[MnF2(H2O)4]⁺/⁰ couple in water
functional: r2SCAN-D4/SMD//B3LYP-D4 with no outer waters and a literature proton hydration energy
remark: the same calculation in ωB97M-V/SMD missed its lab check; the method's mean absolute error on like measurements is 0.26 V
standard electrode potential vs SHE: 0.13 V

the aqueous half-reaction [Ru(C2H3O2)(H2O)5]²⁺ + e⁻ ⇌ [Ru(C2H3O2)(H2O)5]⁺, ligand, in any protonation state: acetate
functional: ωB97M-V/SMD//B3LYP-D4 with no outer waters and a literature proton hydration energy
remark: this method missed its lab check; the method's mean absolute error on like measurements is 0.49 V
standard electrode potential vs SHE: 0.65 V